BEEF-vdW gives a neutral missing bismuth atom (site 1 of 4) in Bi8Ag3Ca4 (No. 115) (30 atoms/cell) a density of states within about 0.4 eV of the Fermi level of 0.512 states/eV per atom.

GGA-PBEsol predicts that a substitutional silver impurity at the indium site in InNb6Ta (No. 200) (1/4 substitution) has a density of states within about 0.4 eV of the Fermi level of 1.022 states/eV per atom.